{"compound": "YZr3Ir2", "space_group": "Fd-3m, cubic", "method": "r²SCAN", "net spin moment [μB per atom]": 0.00}
{"compound": "SrRh6B4", "space_group": "P6/mmm, hexagonal", "method": "r²SCAN", "net spin moment [μB per atom]": 0.00}
{"compound": "pyrite-type RhO2", "method": "r²SCAN", "net spin moment [μB per atom]": 0.26}
{"compound": "Sr3Nd4O9", "space_group": "Cc, monoclinic", "method": "r²SCAN0", "remark": "4f moments left out", "net spin moment [μB per atom]": 0.00}
{"compound": "Mg2FeIr5B2", "space_group": "P4/mbm", "method": "r²SCAN", "net spin moment [μB per atom]": 0.00}
{"compound": "Bi2SeS2", "space_group": "R-3m, rhombohedral", "method": "HSE06+D3", "net spin moment [μB per atom]": 0.00}
{"compound": "LaRhI", "space_group": "P-3m1, trigonal", "method": "r²SCAN", "net spin moment [μB per atom]": 0.00}
{"compound": "BaCo2N2", "space_group": "I4/mcm, tetragonal", "method": "r²SCAN+rVV10", "remark": "the magnetic order is undecided", "net spin moment [μB per atom]": 0.00}
{"compound": "AgMg2InSe4", "space_group": "Cm", "method": "HSE06", "net spin moment [μB per atom]": 0.00}
{"compound": "BaMg3GeN4", "space_group": "Cm", "method": "r²SCAN", "net spin moment [μB per atom]": 0.00}
{"compound": "Mn2Co21B6", "space_group": "Fm-3m, cubic", "method": "r²SCAN", "net spin moment [μB per atom]": 1.25}
{"compound": "K2AlF5", "space_group": "P4/mmm, tetragonal", "method": "r²SCAN+rVV10", "net spin moment [μB per atom]": 0.00}